[HSE06] quartz (SiO2) (P3221), Mg_Si–Mg_Si center, charge -1, spin 1/2, about C1 symmetry, nucleus: Si with 4 O at 1.60 to 1.61 Å, 6.6 Å from the atom with the most spin (remark: the isotropic part lacks core polarization): A_iso(²⁹Si) = -0.49 MHz, A_dip(²⁹Si) (A∥ = A_iso + 2A_dip) = -0.09 MHz
[PBEsol ΔSCF on r2SCAN geometries] monoclinic HfO2, La_Hf–C_O center, charge +3, on the O site with 3 Hf at 2.04 to 2.14 Å, atom: O with 2 Hf at 1.96 to 2.11 Å and 1 La at 2.39 Å, 2.4 Å from the defect (remark: such values missed their lab check): O 1s binding energy shift with respect to the corresponding site in the pristine bulk = 0.54 eV, O 1s binding energy minus its site-averaged value in the defect-free lattice = 0.30 eV
[HSE06] monoclinic ZrO2 (P21/c), Ga on Zr's site next to Ti on Zr's site, charge 0, spin 1/2, about C1 symmetry, nucleus: Ga with 4 O at 1.90 to 1.99 Å, part of the defect, 2.61 Å from the atom with the most spin (remark: a lower, rearranged state exists): ⁶⁹Ga quadrupolar coupling constant C_Q = 25.9 MHz, η = 0.36, N↑ − N↓ in the atom's Voronoi cell = -0.004 electrons, s contribution to the site's PAW-sphere spin magnetisation = -0.003 electrons, integrated p spin density inside the atomic PAW sphere = -0.004 electrons, atomic d spin population ρ_d (PAW sphere) = 0.001 electrons
[transition-state theory on r2SCAN+rVV10] lone Ni adatom on otherwise adsorbate-free α-Al2O3(0001) (remark: this method missed its lab check on barriers; functionals disagree on its spin): hopping rate per path in the easiest direction at 25 °C = 220000 s⁻¹, hopping rate per path in the easiest direction at 100 °C = 6.5e+06 s⁻¹, hopping rate per path in the easiest direction at 250 °C = 3.1e+08 s⁻¹, hopping rate per path in the easiest direction at 400 °C = 2.6e+09 s⁻¹
[r2SCAN ΔSCF] zinc-blende GaP (F-43m), H_i–Mg_Ga center, charge 0, atom: P with 1 H at 1.41 Å and 3 Ga at 2.37 to 2.38 Å, 1.4 Å from the defect (remark: such values missed their lab check, which had only other elements; one k-point can split like atoms by about 0.3 eV): P 2p core-level shift relative to the perfect crystal = 0.81 eV, initial-state component of the phosphorus 2p XPS chemical shift, referenced to the defect-free host = 0.59 eV, ΔE_B(P 2p) due to final-state effects (vs. the pristine host) = 0.22 eV
[HSE06 on r2SCAN geometries] amorphous In-Ga-Zn oxide (In:Ga:Zn = 1:1:2), O atom (bonded to 2 In, 1 Ga and 1 Zn; 3.41 Å from the defect) at interstitial H (charge -1; as a hydroxyl; nearest metals Zn at 2.4 Å, Zn at 2.5 Å, Zn at 2.6 Å, Zn at 2.7 Å and In at 2.8 Å) (remark: such values missed their lab check; a learned potential made the glass; it may ionize in a larger cell; metals trap two of the electrons, and in HSE06 such forms are almost never as stable as charge +1): nuclear quadrupole coupling constant C_Q of ¹⁷O = 3.72 MHz
[RPBE//r2SCAN+rVV10] initially bare NbN(100), after replacing 5.2 N per nm² by O, 0.78 nm² cell (remark: the slab may be too thin): work function = 4.35 eV, Φ(modified) − Φ(unmodified) = 1.35 eV
[HSE06 ΔSCF on r2SCAN geometries] amorphous In-Ga-Zn oxide (In:Ga:Zn = 2:1:3), O atom (neighbours Ga at 1.90 Å (which has 4 O), Zn at 2.00 Å (4 O), Zn at 2.08 Å (4 O), In at 2.45 Å (6 O), Zn at 2.50 Å (5 O)), defect-free, quenched sample 4 (remark: not checked against measurements; a learned potential made the glass): XPS chemical shift ΔE_b of the O 1s level relative to its mean in the defect-free film = 0.48 eV
[r2SCAN] ZrN (Fm-3m), P_i defect, most stable site, P takes a site of N and pushes that atom out, P next to 1 N, host N displaced off the lattice sites: shortest P-N interatomic distance = 1.70 Å, distance from P to the nearest ideal N lattice site (vacant) = 0.02 Å
[binary-encounter-Bethe (BEB) theory on Hartree-Fock orbitals with an ωB97M-V threshold] gaseous BCl3(NHMe2), name: trichloro(dimethylamine)boron (remark: this method missed its lab check): maximum of the total ionization cross section σ_ion(E) for electron collisions = 18.6 Å²
[PBE0-D3(BJ)//ωB97X-D3(BJ)] gaseous CrO3, name: chromium trioxide (remark: the double hybrid and the other functionals disagree): adiabatic electron affinity = 3.90 eV
[RPBE on r2SCAN geometries] Au atom dissolved interstitially in amorphous W39Si23N38, relaxed from the largest voids, mean over sites (remark: the same calculation in r2SCAN missed its lab check; a learned potential made the glass; the glass settled further at some sites; single hops understate the barrier to diffusion): E_m of the easiest single hop = 2.06 eV, dissolution energy at the saddle point of the lowest-barrier hop, relative to bulk Au = 2.83 eV
[optB88-vdW//rev-vdW-DF2] the reaction HfH(NH)Cl* → Hf(NH)Cl* + H* on Hf/N-terminated HfN(100) (remark: the same calculation in rev-vdW-DF2 missed its lab check): E_a from the adsorbed reactant = 0.88 eV
[r2SCAN+rVV10] Nd/Al co-doped BaTiO3 perovskite (6 Nd replacing Ba and 6 Al replacing Ti per 8 f.u.), one quasi-random cell, stress-free, space group Ama2 (remark: not checked against measurements): average Ti–ligand bond length = 1.939 Å, length of the shortest bond to any titanium atom = 1.925 Å, Ti-site ECoN = 6, greatest distance of any Ti atom from its ideal site = 0.03 Å, greatest distance of any O atom from its ideal site = 0.41 Å
[PBEsol ΔSCF on r2SCAN+rVV10 geometries] bare TiSi2 (001) substrate (C54 phase), C atom (bonded to 2 Si and 3 Ti of the surface) of reacted CF (split into C (on Si and Ti) and F (on Ti)), coverage 0.64 per nm² (remark: its lab check passed, but had no case like this; the thin slab distorts; the surface is metastable, as it has a lower form; other products may be lower): C 1s binding energy (referenced to the Fermi level, calibrated to one measured line) = 282.95 eV
[r2SCAN+rVV10] β-Si3N4(0001) with mixed NH2 (6.0 per nm²) and NH (6.0 per nm²) termination, reaction N-SiH(NMe2)2* + NH2 → N-SiH(NH2)(NMe2)* + NMe2 (ligand's substitution by a radical; following N-H* + SiH(NMe2)3 → N-SiH(NMe2)2* + HNMe2; the grafted Si is bonded to one NH of the surface), 1.50 nm² cell (remark: not checked against measurements): energy of reaction between isolated reactants and isolated products = -0.60 eV, reaction energy ΔE, separated reactants → adsorbed products (before desorption) = -1.01 eV, energy required to desorb the gaseous product = 0.41 eV